interstitial O near the interface of HfO2 on Si(001), 0.5 Å into the amorphous HfO2 from interface 1, the upper (001) face of Si against HfO2, bonded to 1 Hf + 2 Si at charge 0, bonded to 1 Hf + 1 Si at charge -2 | HSE06 (remark: one site in one model; one charge is only metastable; includes a wider rearrangement of the stack; the defect moves or rebonds away from this site; not converged with the cell's size; this method missed its lab check; includes rebonding) | total mass-weighted displacement, 0/-2: 28.9 amu^½ Å
cubic diamond (C), substitutional As next to a H interstitial defect, μ_tot(q = +1) = 1 μB, μ_tot(q = 0) = 0 μB, q = 0 in a metastable atomic configuration | DD-r²SCAN (remark: the pair isn't bound at some charges) | offset ΔQ of the potential energy curve minima for charge states +1 and 0: 0.50 amu^½ Å | maximum ionic displacement between the +1 and 0 charge states: 0.16 angstrom
near-interface V_Ga at the Al2O3/In0.5Ga0.5As(001) interface, As-terminated, 2.4 Å from interface 1 toward the In0.5Ga0.5As bulk, top As-terminated (001) In0.5Ga0.5As/Al2O3 boundary, bonds to 4 As | HSE06 (remark: one site in one model; the defect moves or rebonds away from this site; includes a wider rearrangement of the stack; not converged with the cell's size; this method missed its lab check; includes rebonding) | total mass-weighted displacement, +1/-1: 37.7 amu^½ Å
wurtzite AlN (P63mc), Na substituting for Al, net spin moment: 1 μB for charge -1, 0 μB for charge -2 | DD-r²SCAN | offset ΔQ of the potential energy curve minima for charge states -1 and -2: 1.19 amu^½ Å | maximum ionic displacement between the -1 and -2 charge states: 0.13 angstrom
sapphire (Al2O3), La substituting for Al next to a vacant O site, net spin moment: 1 μB for charge +3, 0 μB for charge +2 | DD-r²SCAN | offset ΔQ of the potential energy curve minima for charge states +3 and +2: 1.74 amu^½ Å | maximum ionic displacement between the +3 and +2 charge states: 0.18 angstrom
indium gallium zinc oxide (InGaZnO4) (P2/m), Li substituting for Zn next to Li substituting for Zn, cation-ordered structure, total magnetic moment 0 μB for q = 0 and 1 μB for q = -1, metastable configuration at q = -1 | HSE06 | offset ΔQ of the potential energy curve minima for charge states 0 and -1: 6.76 amu^½ Å | maximum ionic displacement between the 0 and -1 charge states: 1.15 angstrom
tetragonal rutile SnO2, vacant O site, net spin moment: 1 μB for charge +1, 0 μB for charge 0 | DD-r²SCAN | offset ΔQ of the potential energy curve minima for charge states +1 and 0: 3.43 amu^½ Å | maximum ionic displacement between the +1 and 0 charge states: 0.16 angstrom
alpha-quartz SiO2 (P3221), interstitial B, net spin 0 μB at charge +1 and 1 μB at charge 0, in a metastable form at charge +1 | r2SCAN (remark: one charge is never the lowest (negative U)) | offset ΔQ of the potential energy curve minima for charge states +1 and 0: 4.42 amu^½ Å | maximum ionic displacement between the +1 and 0 charge states: 0.52 angstrom
wurtzite GaN, S substituting for N next to a H interstitial defect, μ_tot(q = +1) = 1 μB, μ_tot(q = 0) = 0 μB, q = +1 in a metastable atomic configuration | r2SCAN (remark: one charge is never the lowest (negative U); the pair isn't bound at some charges) | offset ΔQ of the potential energy curve minima for charge states +1 and 0: 1.77 amu^½ Å | maximum ionic displacement between the +1 and 0 charge states: 0.18 angstrom
4H-SiC, Sc substituting for Si next to a H interstitial defect, Si site with quasi-cubic stacking, spin magnetic moments of 1 μB in the -1 charge state and 0 μB in the -2 charge state, with the -1 state in a metastable atomic configuration | r2SCAN (remark: one charge is never the lowest (negative U)) | offset ΔQ of the potential energy curve minima for charge states -1 and -2: 1.04 amu^½ Å | maximum ionic displacement between the -1 and -2 charge states: 0.12 angstrom
cubic BAs (F-43m), As-on-B antisite defect, net spin moment: 1 μB for charge +1, 0 μB for charge 0 | HISS | offset ΔQ of the potential energy curve minima for charge states +1 and 0: 0.70 amu^½ Å | maximum ionic displacement between the +1 and 0 charge states: 0.04 angstrom
rhombohedral AlLaO3, vacant Al site, net spin moment: 3 μB for charge +2, 2 μB for charge +1 | HSE06 (remark: the same atoms are lower as another defect; the spin is unsure) | offset ΔQ of the potential energy curve minima for charge states +2 and +1: 3.62 amu^½ Å | maximum ionic displacement between the +2 and +1 charge states: 0.29 angstrom
monoclinic ZrO2 (P21/c), Tc on Zr's site, net spin 1 μB at charge -4 and 0 μB at charge -5 | HSE06 (remark: one charge is never the lowest (negative U)) | offset ΔQ of the potential energy curve minima for charge states -4 and -5: 2.01 amu^½ Å | maximum ionic displacement between the -4 and -5 charge states: 0.14 angstrom
zinc-blende GaAs (F-43m), W substituting for Ga, net spin moment: 2 μB for charge +1, 1 μB for charge 0 | DD-r²SCAN (remark: the spin is unsure) | offset ΔQ of the potential energy curve minima for charge states +1 and 0: 1.08 amu^½ Å | maximum ionic displacement between the +1 and 0 charge states: 0.04 angstrom
near-interfacial O vacancy in the HfO2/GaAs(001) heterostructure (Ga-terminated substrate), 1.1 Å into the amorphous HfO2 from interface 2, the lower cation-terminated (001) face of GaAs against HfO2, at a site bonded to 1 Ga + 2 Hf | HSE06 (remark: one site in one model; one charge is only metastable; includes a wider rearrangement of the stack; the defect moves or rebonds away from this site; not converged with the cell's size; a lower structure may be missing; this method missed its lab check; includes rebonding) | total mass-weighted displacement, +2/0: 28.0 amu^½ Å
zinc-blende GaP (F-43m), H interstitial defect, μ_tot(q = +1) = 0 μB, μ_tot(q = 0) = 1 μB, q = +1 in a metastable atomic configuration | HSE06 (remark: one charge is never the lowest (negative U)) | offset ΔQ of the potential energy curve minima for charge states +1 and 0: 3.50 amu^½ Å | maximum ionic displacement between the +1 and 0 charge states: 0.39 angstrom
monoclinic HfO2, Al substituting for Hf next to a vacant O site, 3-coordinate O site, mean O–Hf bond length 2.08 Å, spin-only moments 0 μB (charge +1) and 1 μB (charge 0) | DD-r²SCAN | offset ΔQ of the potential energy curve minima for charge states +1 and 0: 3.39 amu^½ Å | maximum ionic displacement between the +1 and 0 charge states: 0.18 angstrom
gallium on the hafnium site near the interface of a-HfO2 on a-InGaZnO4, site in the amorphous HfO2 film, 5.9 Å off interface 2, CN = 7 (O) | HSE06 (remark: one site in one model; involves a charge at which the stack's own anions bond to each other; this method missed its lab check; includes rebonding) | total mass-weighted displacement, +1/-1: 14.0 amu^½ Å
periclase (MgO), Au substituting for Mg, net spin moment: 2 μB for charge +1, 1 μB for charge 0 | r2SCAN (remark: the spin is unsure) | offset ΔQ of the potential energy curve minima for charge states +1 and 0: 1.47 amu^½ Å | maximum ionic displacement between the +1 and 0 charge states: 0.18 angstrom
ordered Hf0.5Zr0.5O2 (Pc), N substituting for O, O position, neighbour shell 2 Hf + 1 Zr averaging 2.11 Å, spin moment 1 μB at q = +2, 0 μB at q = +1, metastable at q = +1 | HISS | offset ΔQ of the potential energy curve minima for charge states +2 and +1: 2.63 amu^½ Å | maximum ionic displacement between the +2 and +1 charge states: 0.21 angstrom
c-Si, substitutional Au next to substitutional Ge, net spin moment: 2 μB for charge +1, 3 μB for charge 0 | DD-r²SCAN (remark: the spin is unsure) | offset ΔQ of the potential energy curve minima for charge states +1 and 0: 1.34 amu^½ Å | maximum ionic displacement between the +1 and 0 charge states: 0.06 angstrom
cubic Y2O3 (Ia-3), vacant Y site, 6-coordinate Y site, mean Y–O bond length 2.28 Å, spin-only moments 2 μB (charge +1) and 1 μB (charge 0) | HSE06 | offset ΔQ of the potential energy curve minima for charge states +1 and 0: 2.67 amu^½ Å | maximum ionic displacement between the +1 and 0 charge states: 0.18 angstrom
Si2N2O (Cmc21), Ni on Si's site, net spin 3 μB at charge -1 and 2 μB at charge -2 | HSE06 | offset ΔQ of the potential energy curve minima for charge states -1 and -2: 1.74 amu^½ Å | maximum ionic displacement between the -1 and -2 charge states: 0.27 angstrom
F interstitial near the amorphous HfO2/amorphous InGaZn4O7 interface, 1.9 Å inside a-HfO2 from interface 1, Hf coordination number 3 (q = +1) and 4 (q = -1) | HSE06 (remark: one site in one model; includes a wider rearrangement of the stack; involves a charge at which the stack's own anions bond to each other; the defect moves or rebonds away from this site; this method missed its lab check; includes rebonding) | total mass-weighted displacement, +1/-1: 22.4 amu^½ Å